Calculated properties

LaCuAsF (P4/nmm); DFT (r2SCAN) (remark: metallic, and in good metals electrons carry most of the heat); K/μ: 1.93; longitudinal sound velocity vL: 4.97 km/s; transverse acoustic velocity: 2.75 km/s; average acoustic velocity: 3.07 km/s; Debye temperature TD: 352 K; theoretical minimum κL: 0.87 W/mK
Ba5In2Al3Sn (P-6m2); DFT (r2SCAN) (remark: metallic, and in good metals electrons carry most of the heat); K/μ: 1.79; longitudinal sound velocity vL: 3.29 km/s; transverse acoustic velocity: 1.86 km/s; average acoustic velocity: 2.07 km/s; Debye temperature TD: 190 K; theoretical minimum κL: 0.37 W/mK
Ca7Ge6 (Pnma); DFT (r2SCAN) (remark: metallic, and in good metals electrons carry most of the heat); K/μ: 1.45; longitudinal sound velocity vL: 4.96 km/s; transverse acoustic velocity: 2.97 km/s; average acoustic velocity: 3.29 km/s; Debye temperature TD: 332 K; theoretical minimum κL: 0.70 W/mK
Ba2BiInSe5 (Cmc21); r2SCAN+rVV10; K/μ: 1.95; longitudinal sound velocity vL: 3.37 km/s; transverse acoustic velocity: 1.86 km/s; average acoustic velocity: 2.07 km/s; Debye temperature TD: 198 K; theoretical minimum κL: 0.41 W/mK
Na2FeCl4 (Pbam); r2SCAN+U; K/μ: 2.15; longitudinal sound velocity vL: 4.39 km/s; transverse acoustic velocity: 2.35 km/s; average acoustic velocity: 2.63 km/s; Debye temperature TD: 279 K; theoretical minimum κL: 0.64 W/mK
Y4Ni3Au (Pmm2); DFT (r2SCAN) (remark: metallic, and in good metals electrons carry most of the heat); K/μ: 3.29; longitudinal sound velocity vL: 4.03 km/s; transverse acoustic velocity: 1.87 km/s; average acoustic velocity: 2.11 km/s; Debye temperature TD: 227 K; theoretical minimum κL: 0.57 W/mK
Y4SnPTe2 (P2/m); r2SCAN+rVV10 (remark: metallic, and in good metals electrons carry most of the heat); K/μ: 1.58; longitudinal sound velocity vL: 4.70 km/s; transverse acoustic velocity: 2.76 km/s; average acoustic velocity: 3.06 km/s; Debye temperature TD: 301 K; theoretical minimum κL: 0.62 W/mK
MgAgAu2Zn (P21/m); DFT (r2SCAN) (remark: metallic, and in good metals electrons carry most of the heat); K/μ: 4.80; longitudinal sound velocity vL: 3.35 km/s; transverse acoustic velocity: 1.35 km/s; average acoustic velocity: 1.53 km/s; Debye temperature TD: 178 K; theoretical minimum κL: 0.51 W/mK
8-MnP4; DFT (r2SCAN); K/μ: 1.13; longitudinal sound velocity vL: 8.70 km/s; transverse acoustic velocity: 5.54 km/s; average acoustic velocity: 6.09 km/s; Debye temperature TD: 745 K; theoretical minimum κL: 1.9 W/mK
ZnAl2Se2S2 (C2); DFT (r2SCAN); K/μ: 1.65; longitudinal sound velocity vL: 4.93 km/s; transverse acoustic velocity: 2.86 km/s; average acoustic velocity: 3.17 km/s; Debye temperature TD: 334 K; theoretical minimum κL: 0.74 W/mK
MgBeO2 (Pna21); DFT (r2SCAN); K/μ: 2.05; longitudinal sound velocity vL: 9.57 km/s; transverse acoustic velocity: 5.20 km/s; average acoustic velocity: 5.80 km/s; Debye temperature TD: 829 K; theoretical minimum κL: 2.6 W/mK
Ba2MnZrSe5 (Cmc21); r2SCAN+rVV10; K/μ: 1.91; longitudinal sound velocity vL: 3.68 km/s; transverse acoustic velocity: 2.04 km/s; average acoustic velocity: 2.28 km/s; Debye temperature TD: 223 K; theoretical minimum κL: 0.47 W/mK
Zn3V2TeO10 (P21/c); DFT (r2SCAN); K/μ: 2.76; longitudinal sound velocity vL: 4.81 km/s; transverse acoustic velocity: 2.38 km/s; average acoustic velocity: 2.67 km/s; Debye temperature TD: 333 K; theoretical minimum κL: 0.94 W/mK
Sc3TiC2Se2 (P3m1); DFT (r2SCAN) (remark: metallic, and in good metals electrons carry most of the heat); K/μ: 1.39; longitudinal sound velocity vL: 7.35 km/s; transverse acoustic velocity: 4.46 km/s; average acoustic velocity: 4.93 km/s; Debye temperature TD: 588 K; theoretical minimum κL: 1.5 W/mK
GdRu4B4 (I41/acd); DFT (r2SCAN) (remark: metallic, and in good metals electrons carry most of the heat); K/μ: 2.21; longitudinal sound velocity vL: 6.53 km/s; transverse acoustic velocity: 3.47 km/s; average acoustic velocity: 3.88 km/s; Debye temperature TD: 510 K; theoretical minimum κL: 1.5 W/mK
La3Ir7Ge2 (R-3m); DFT (r2SCAN) (remark: metallic, and in good metals electrons carry most of the heat); K/μ: 2.42; longitudinal sound velocity vL: 4.49 km/s; transverse acoustic velocity: 2.32 km/s; average acoustic velocity: 2.59 km/s; Debye temperature TD: 292 K; theoretical minimum κL: 0.73 W/mK
Ba3TiMo2O9 (C2); r2SCAN+U; K/μ: 1.70; longitudinal sound velocity vL: 6.77 km/s; transverse acoustic velocity: 3.89 km/s; average acoustic velocity: 4.32 km/s; Debye temperature TD: 542 K; theoretical minimum κL: 1.4 W/mK
LiTlNd2Mo4O16 (C2/c); DFT (r2SCAN); K/μ: 2.09; longitudinal sound velocity vL: 3.82 km/s; transverse acoustic velocity: 2.07 km/s; average acoustic velocity: 2.31 km/s; Debye temperature TD: 284 K; theoretical minimum κL: 0.76 W/mK
BaSiN2 (Cmce); DFT (r2SCAN); K/μ: 2.53; longitudinal sound velocity vL: 5.46 km/s; transverse acoustic velocity: 2.78 km/s; average acoustic velocity: 3.11 km/s; Debye temperature TD: 374 K; theoretical minimum κL: 1.0 W/mK
Ta8W2Ru (C2/m); DFT (r2SCAN) (remark: metallic, and in good metals electrons carry most of the heat); K/μ: 2.99; longitudinal sound velocity vL: 4.46 km/s; transverse acoustic velocity: 2.15 km/s; average acoustic velocity: 2.41 km/s; Debye temperature TD: 279 K; theoretical minimum κL: 0.73 W/mK
TbBi2O4Cl (P4/mmm); DFT (r2SCAN); K/μ: 1.92; longitudinal sound velocity vL: 3.97 km/s; transverse acoustic velocity: 2.20 km/s; average acoustic velocity: 2.45 km/s; Debye temperature TD: 285 K; theoretical minimum κL: 0.71 W/mK
Ti6RhGa5 (Immm); DFT (r2SCAN) (remark: metallic, and in good metals electrons carry most of the heat); K/μ: 2.02; longitudinal sound velocity vL: 5.73 km/s; transverse acoustic velocity: 3.13 km/s; average acoustic velocity: 3.49 km/s; Debye temperature TD: 418 K; theoretical minimum κL: 1.1 W/mK
TaAlGe (Fdd2); DFT (r2SCAN) (remark: metallic, and in good metals electrons carry most of the heat); K/μ: 1.57; longitudinal sound velocity vL: 5.51 km/s; transverse acoustic velocity: 3.23 km/s; average acoustic velocity: 3.58 km/s; Debye temperature TD: 423 K; theoretical minimum κL: 1.0 W/mK
Y6C2O3N (C2/m); DFT (r2SCAN) (remark: metallic, and in good metals electrons carry most of the heat); K/μ: 1.40; longitudinal sound velocity vL: 7.09 km/s; transverse acoustic velocity: 4.29 km/s; average acoustic velocity: 4.74 km/s; Debye temperature TD: 573 K; theoretical minimum κL: 1.4 W/mK